Compound	Symmetry	Method	Result
Sc3Rh5	Cmmm	DFT-r2SCAN	avg. Bader vol. (Sc) 9.7 Å^3; avg. Bader vol. (Rh) 19.2 Å^3
Ba2AuSb3	Fmmm	r2SCAN+rVV10	cell volume per atom 34 A^3/atom
C6H5BKN3	P-1	r2SCAN+rVV10	44 component of the elastic stiffness tensor in Voigt notation 3.7 GPa; 55 component of the elastic stiffness tensor in Voigt notation 2.1 GPa; 66 component of the elastic stiffness tensor in Voigt notation 4.0 GPa; 14 component of the elastic stiffness tensor in Voigt notation 0.1 GPa; 15 component of the elastic stiffness tensor in Voigt notation -0.8 GPa; 16 component of the elastic stiffness tensor in Voigt notation 0.9 GPa
Ag2CuPt2O6	C2/m	DFT-r2SCAN	first-neighbor distance r(Cu–O) 1.98 Å; first-neighbor distance r(Pt–O) 2.02 Å; first-neighbor distance r(Ag–O) 2.09 Å
La3Co2C2N3	I4/mmm	DFT-r2SCAN	bulk modulus K 169 GPa
La2ZrPt3Si4	P-4m2	DFT-r2SCAN	mean ε2 over 800–2500 nm (interband only, no Drude term) 25
YbRaSi4N7	P63mc	DFT-r2SCAN	convex hull distance ΔE_hull 0.0 meV per atom; energy of cohesion 5.64 eV atom⁻¹; mass density 6.46 g/cc; energy of formation including the spin-orbit interaction -1.370 eV atom⁻¹
C10H32CuN2O14P4	P-1	DFT-HSE06	theoretical smallest direct gap 4.88 eV